Computed values

r²SCAN predicts that ordered Mg0.25Zn0.75Ag (No. 25) has a resistivity times mean free path along worst axis of 10.9 ×10⁻¹⁶ Ω m².
r²SCAN gives NiCu2Zn6 (No. 164) a resistivity times mean free path along worst axis of 11.6 ×10⁻¹⁶ Ω m².
r²SCAN predicts that CaLa2Mg6 (P6/mmm) has a resistivity times mean free path along worst axis of 24.7 ×10⁻¹⁶ Ω m².
r²SCAN gives Ni2PdPt6 (C2/m) a resistivity times mean free path along worst axis of 16.8 ×10⁻¹⁶ Ω m².
r²SCAN predicts that Sr2Ag6Sn (P-3m1) has a resistivity times mean free path along worst axis of 22.9 ×10⁻¹⁶ Ω m².
r²SCAN gives BaSrCuGeSi2 (No. 69) a resistivity times mean free path along worst axis of 136 ×10⁻¹⁶ Ω m².
r²SCAN predicts that Ti6NiC4 (Cmcm) has a resistivity times mean free path along worst axis of 56.4 ×10⁻¹⁶ Ω m².
r²SCAN predicts that SmRe4Si2 (No. 136) has a resistivity times mean free path along worst axis of 20.5 ×10⁻¹⁶ Ω m².
r²SCAN gives Y4NiAg3 (P4/mmm) a resistivity times mean free path along worst axis of 12.8 ×10⁻¹⁶ Ω m².
r²SCAN gives Zr5Rh2In4 (No. 55) a resistivity times mean free path along worst axis of 176 ×10⁻¹⁶ Ω m².
r²SCAN predicts that Ta4GeC2P (P-6m2) has a resistivity times mean free path along worst axis of 18.4 ×10⁻¹⁶ Ω m².
r²SCAN gives CaNi2Al3 (No. 191) a resistivity times mean free path along worst axis of 12.2 ×10⁻¹⁶ Ω m².